Within PBEsol+DMFT, PdPtCoFe (space group Pmmm) is found to have a largest long-lived d-shell local moment in the paramagnetic state of 2.749 μ_B and a largest instantaneous d-shell magnetic moment of 2.922 μ_B.
Within PBEsol+DMFT, PdFeS2 (space group P-6m2) is found to have a largest long-lived d-shell local moment in the paramagnetic state of 0.606 μ_B, a largest instantaneous d-shell magnetic moment of 1.785 μ_B and a quasiparticle mass enhancement factor m*/m_b of 1.563.
NiNbAs (space group P-62m) was studied in PBEsol+DMFT, where its largest long-lived d-shell local moment in the paramagnetic state equals 0.161 μ_B, its largest instantaneous d-shell magnetic moment equals 1.739 μ_B and its quasiparticle mass enhancement factor m*/m_b equals 1.187.
Sn2Ag3Co3 (space group P-4m2) was studied in PBEsol+DMFT, where its largest long-lived d-shell local moment in the paramagnetic state equals 0.761 μ_B, its largest instantaneous d-shell magnetic moment equals 1.528 μ_B and its quasiparticle mass enhancement factor m*/m_b equals 1.989.
Within PBEsol+DMFT, CuMnBa4Si6 (space group Fmm2) (remark: not the ground state) is found to have a largest long-lived d-shell local moment in the paramagnetic state of 3.461 μ_B and a largest instantaneous d-shell magnetic moment of 3.586 μ_B.
Within PBEsol+DMFT, Co2Mn2TiZr (space group C2221) is found to have a largest long-lived d-shell local moment in the paramagnetic state of 0.991 μ_B, a largest instantaneous d-shell magnetic moment of 2.236 μ_B and a quasiparticle mass enhancement factor m*/m_b of 1.788.
Pd3Pt (space group Cmmm) was studied in PBEsol+DMFT, where its largest long-lived d-shell local moment in the paramagnetic state equals 0.090 μ_B, its largest instantaneous d-shell magnetic moment equals 0.735 μ_B and its quasiparticle mass enhancement factor m*/m_b equals 1.121.
Within PBEsol+DMFT, FeGaCu2O4 (space group P-6m2) is found to have a largest long-lived d-shell local moment in the paramagnetic state of 4.733 μ_B and a largest instantaneous d-shell magnetic moment of 4.758 μ_B.
Within PBEsol+DMFT, FeZr2As2 (space group P63/mmc) is found to have a largest long-lived d-shell local moment in the paramagnetic state of 0.538 μ_B, a largest instantaneous d-shell magnetic moment of 1.798 μ_B and a quasiparticle mass enhancement factor m*/m_b of 1.403.
AlIn2Mn5 (space group I4/mmm) was studied in PBEsol+DMFT, where its largest long-lived d-shell local moment in the paramagnetic state equals 2.560 μ_B and its largest instantaneous d-shell magnetic moment equals 2.997 μ_B.
Within PBEsol+DMFT, TiPdNi2Ge2 (space group P4mm) is found to have a largest long-lived d-shell local moment in the paramagnetic state of 0.279 μ_B, a largest instantaneous d-shell magnetic moment of 1.639 μ_B and a quasiparticle mass enhancement factor m*/m_b of 1.328.
Within PBEsol+DMFT, Nb2TaSi2 (space group P4/mbm) is found to have a largest long-lived d-shell local moment in the paramagnetic state of 0.061 μ_B, a largest instantaneous d-shell magnetic moment of 1.704 μ_B and a quasiparticle mass enhancement factor m*/m_b of 1.046.